We ran DFT-PBEsol on tetragonal SrZrAu₂ [P4/mmm] and found that its formation energy is -0.56 eV per atom.

When monoclinic KTl₂InF₄ [Pm] is calculated with PET-MAD-S 1.6 (machine-learned potential), the formation energy is -2.15 eV per atom.

We ran PET-MAD-S 1.6 (machine-learned potential) on monoclinic Hf₂ZrSe₄S₂ [Cm] and found that its formation energy is -1.57 eV per atom.

When WMoIrRh [Pmmm] is calculated with TM, the density of states within about 0.2 eV of the Fermi level is 0.488 states/eV per atom and the mean Fermi velocity is 7.004 10⁵ m/s.

When hexagonal NbMoS₂Se₂ [P6̄m2] is calculated with rVV10, the bulk modulus is 51 GPa.

We ran MS-PBEl on cubic BaIn₂ [Fd3̄m] and found that its volume is 31.3 Å³ per atom.

When VMo2CrO6 [R3] (at 2 GPa) is calculated with DFT-HSE06, the calculated band gap is 0.00 eV.

When trigonal Co₂In₃ [P3̄m1] is calculated with DFT-PBEsol, the magnetic moment is 0.13 μB per atom.

When YTa2Si2C [P4/mmm] is calculated with rSCAN, the density of states within about 0.2 eV of the Fermi level is 0.435 states/eV per atom.

We ran HSE03 on orthorhombic Sc₂TiN [Immm] and found that its calculated band gap is 0.00 eV.

When trigonal CoPdAg₂In [P3m1] (+1.6% biaxial strain in the (0001) plane) is calculated with r2SCAN+rVV10, the volume is 18.2 Å³ per atom.

When Ru [Cmcm] is calculated with DFT-r2SCAN, the lattice constant a is 2.704 Å, the lattice constant b is 4.681 Å, the lattice constant c is 4.263 Å, the density is 12.44 g/cm³, the mean distance to the nearest neighbour is 2.640 Å and the mean distance from Ru to its 12 nearest neighbours is 2.673 Å. Experimentally, Ru (hexagonal close packed, P63/mmc) has a density of 12.2 g/cm³.

When CdMoF6 [R-3] is calculated with DFT-HSE06 (remark: doubtful: it relaxed to a cell whose proportions differ from the given one's by over 8%), the magnetic moment is 0.25 μB per atom.

When tetragonal Rb₅NaO₂Te [P4/mmm] is calculated with WC (remark: doubtful: it includes the strain energy of another functional's geometry), the formation energy is -1.00 eV per atom.

When trigonal Ga₄NP₂Sb [P3m1] (-2% uniaxial strain along [1-100]) is calculated with DFT-r2SCAN, the volume is 19.7 Å³ per atom.

When Ta2PtPd [Cmmm] is calculated with DFT-HSE06, the density of states within about 0.2 eV of the Fermi level is 0.491 states/eV per atom and the mean Fermi velocity is 6.614 10⁵ m/s.

We ran DFT-HSE06 on InGa3N4 [R3m] and found that its lowest optical phonon at the zone centre (negative if imaginary) is 78.91 cm⁻¹.

When rhombohedral Cd₂HgZnS₄ [R3m] (+1% uniaxial strain along [1-100]) is calculated with Stillinger-Weber (force field) (remark: without LO-TO splitting), the highest zone-center phonon is 440 cm⁻¹.

We ran rVV10 on In2Se2S [Cm] (remark: doubtful) and found that its hole mass (harmonic mean over directions) is 1.023 m_e.

When HfO2 [P42/nmc] (at 5 GPa) is calculated with DFT-r2SCAN, the lowest optical phonon at the zone centre (negative if imaginary) is 102.4 cm⁻¹, the mean lattice thermal conductivity at 300 K is 6.094 W/(m K), the lattice thermal conductivity across the c axis at 300 K is 6.585 W/(m K), the lattice thermal conductivity along the c axis at 300 K is 5.111 W/(m K) and the mean lattice thermal conductivity at 300 K with a single isotope of each element is 6.100 W/(m K). Experimentally, HfO2 (monoclinic, P21/c) at ambient pressure has a thermal conductivity of 1.67 W/(m K) (311 K) and a thermal conductivity of 1.14 W/(m K).

When monoclinic Cd₂Si₂P₃Bi [C2] is calculated with GW (G0W0 from HSE06), the calculated smallest direct gap is 1.212 eV.

We ran rVV10 on trigonal TiMoS₃Se [P3m1] (+2.25% uniaxial strain along [11-20], other dimensions held) (remark: without LO-TO splitting) and found that its highest zone-center phonon is 390 cm⁻¹.

We ran DFT-HSE06 on Mo2Ru [P-3m1] and found that its lowest optical phonon at the zone centre (negative if imaginary) is -81.57 cm⁻¹.

We ran r2SCAN+SOC on monoclinic KTlPdCl₃Br [Pm] and found that its hole mass (harmonic mean over directions) is 1.705 m_e and its energy of mixing from Tl2PdCl3Br and K2PdCl3Br in the Amm2 structure is 0.924 meV/atom.